Cu₂MgGeTe₄ in I4̄2m, temperature: 600, carriers: electrons, doping: 19
functional: r²SCAN
μ_e (AMSET, 600 K, second-best axis): 142 cm² V⁻¹ s⁻¹
fraction of electron scattering due to polar phonons in the pure crystal at 600 K: 76 %
intrinsic electron–polar-phonon scattering rate at 600 K: 24.1 per ps
μ_e (n = 10¹⁹ cm⁻³, 600 K, AMSET): 87 cm² V⁻¹ s⁻¹
electrical conductivity at an electron concentration of 10¹⁹ cm⁻³ and 600 K (AMSET): 172 S/cm
electron deformation potential: 3.3 eV